Simulation summary

(10-10) hexagonal WRh5 surface (space group P-62m), 16.3 Å film
functional: r2SCAN+D3(BJ)-ATM+SOC
density of states within about 0.2 eV of the Fermi level: 1.178 states/eV per atom

Ba3Ta2TiO9 (space group P-3m1)
functional: SevenNet-l3i5 (machine-learned potential)
formation energy: -3.0 eV per atom

monoclinic ScGaIn6Al2N10 (space group C2)
functional: r2SCAN
volume: 14 Å³ per atom

monoclinic TaOI2 (space group C2/m), nanosheet, 2 layers
functional: r2SCAN+D3(BJ)
ionization energy: 5.2 eV